First-principles data

Crystal, Case, Functional, Remark, Result
"rearranged form of bare monoclinic HfO2(001), then modified (O replaced by 2 F: 5.7 per nm²)", "recoil ejection of HfF from the surface, kick along the outward normal to the group HfF as a whole, which has 3 Hf-O and 3 Hf-F bonds to the surface and whose Hf lies 1.69 Å below the highest atom, 1.06 nm² cell at 0 K, one trajectory after a recoil of 12.41 eV, the departing fragment being the kicked atoms with any ligands that hung on them, less any that have broken away", r2SCAN molecular dynamics, "may be off, as the trajectory didn't conserve energy well", rise of the departing fragment (at 183.32 fs) 3.51 Å; rise of the departing fragment (at 240.32 fs) 4.01 Å; rise of the departing fragment (at 306.18 fs) 4.51 Å
superlattice of alternating (001) layers of anatase TiO2 and SiO2, "5 then 1 cation planes, unstressed, s.g. I-4m2, ideal-anatase setting with a ≤ b, monodomain, 0 K, at constant strain", r2SCAN+rVV10 with PBEsol's Born charges and ε∞, this method missed its lab check; functionals give different space groups, mean static permittivity 31.4; static permittivity normal to the layers 18.7; static permittivity along a 37.8; static permittivity along b 37.8; static permittivity along c 18.7
unsupported 5-cation-layer ZrO2 (101) slab cleaved from the tetragonal P42/nmc phase, "reference cell for hkl: 3.6 × 3.6 × 5.2 Å, O → NH substitutions per face: 4 per 45 Å²", LDA on r2SCAN+rVV10 geometries, not checked against measurements; sensitive to the arrangement of H, magnitude of the difference between its faces' vacuum levels 0.06 eV
a bilayer of HfSSe (Se-Hf-S from the bottom) on ZrS2 sliding from AbC AbC to AbC BcA stacking, "sites lettered from the bottom, anions in capitals, strained to a common lattice", DFT (LDA), not checked against measurements, peak interlayer shear stress (out of AbC AbC stacking) 665 MPa